DFT results

With r2SCAN, we obtain for tetragonal Ni7ZnAs2 in #139 an elastic stiffness C11 of 234 GPa, an elastic stiffness C12 of 137 GPa, an elastic stiffness C13 of 161 GPa, an elastic stiffness C33 of 219 GPa, an elastic stiffness C44 of 91.5 GPa and an elastic stiffness C66 of 78.1 GPa.